DFT results

Task: estimate the r2SCAN meta-GGA result for a Zn atom (neighbours O at 1.91, 1.99, 2.09 and 2.26 Å; H at 1.81 Å; nearest metal Zn at 2.81 Å; 1.81 Å from the defect) at an O vacancy holding one H (charge +1; as H on metal; the missing O was bonded to 2 In, 1 Ga and 1 Zn; nearest metals In at 2.1 Å, Zn at 2.2 Å, Ga at 2.2 Å, In at 2.8 Å and Ga at 3.3 Å) in a-InGaZnO4 (cooling rate 3 K/ps) (remark: such values missed their lab check; a learned potential made the glass; includes a lasting rearrangement of the glass).
Answer: ⁶⁷Zn NQCC (C_Q) 22.2 MHz and asymmetry parameter η of the electric field gradient tensor 0.54

Q: What does r2SCAN+rVV10 give for one CH4 molecule in hydrogenated amorphous silicon, with 10% H (modelled as H12Si108) (at one cell's bottleneck, in a ring of 11 Si atoms, centred 0.84 Å from the nearest atom of the undisturbed glass, closest contact H to H 1.86 Å) (remark: not checked against measurements; a learned potential made the glass)?
A: The overall permeation barrier along the optimal minimum-energy path (MEP) through the glass, referenced to the isolated gas species is 3.43 eV, the migration barrier from the lowest-energy site to the highest saddle point on the most favorable path through the glass is 2.70 eV and the zero-point vibrational energy correction to the permeation barrier height is 0.10 eV.

Task: estimate the PBEsol on HSE06 geometries result for a zirconium–oxygen divacancy (v_Zr–v_O) in ordered Hf0.5Zr0.5O2 (Pc, no. 7) (polar orthorhombic phase, Hf and Zr in alternate (001) planes, charge -3, spin 1/2, on the O site with 1 Hf and 2 Zr at a mean 2.11 Å, about C1 symmetry, nucleus: O with 1 Zr at 1.92 Å and 1 Hf at 2.00 Å, 4.85 Å from the atom with the most spin).
Answer: isotropic hyperfine parameter a for ¹⁷O -8.69 MHz, ¹⁷O dipolar hyperfine coupling T (A∥ = a_iso + 2T) -1.13 MHz, ¹⁷O quadrupolar coupling constant CQ -0.86 MHz and ∫(ρ↑ − ρ↓) dV over the atom's Voronoi cell 0.033 electrons

Task: estimate the ωB97M(2)//PBE0-D3(BJ) result for the gas-phase reaction HfCl4(PH3) → HfCl4 + PH3 (remark: not checked against measurements).
Answer: bond strength as the dissociation enthalpy at T = 298 K 41.5 kJ mol⁻¹